Computed values

[r²SCAN] O₈TlV₃ [P2₁/m, No. 11]: shear modulus = 15 GPa, Young's modulus = 39 GPa
[rev-vdW-DF2] HgO₈Re₂ [P3̄m1, No. 164]: density = 6.60 g/cm³, energy above competing phases = 24 meV/atom; vs measured: HgO8Re2 (phase not stated): density 6.95 g/cm³
[r²SCAN] YMg2Cu9 [P63/mmc]: density = 6.90 g/cm³, energy above competing phases = -8 meV/atom, cohesive energy = 3.72 eV/atom, states at Fermi level = 0.41 per eV per atom
[r2SCANh] Cu7MnCr8O32 [P-1]: theoretical band gap = 1.21 eV
[r²SCAN] Zr3S [P42/n], (411) surface: work function = 3.66 eV
[HSE06+D3] chalcopyrite As₂CdSn: theoretical least direct gap = 0.43 eV, density = 5.83 g/cm³, energy above competing phases = -29 meV/atom; vs measured: band gap 0.26 eV (chalcopyrite), density 5.72 g/cm³ (chalcopyrite)
[r2SCAN+rVV10] CaSn₃Te₄ [R3̄m, No. 166]: net magnetic moment = 0.00 μB/atom
[r²SCAN] MgMoSc [P4/nmm, No. 129]: volume = 20.3 Å³/atom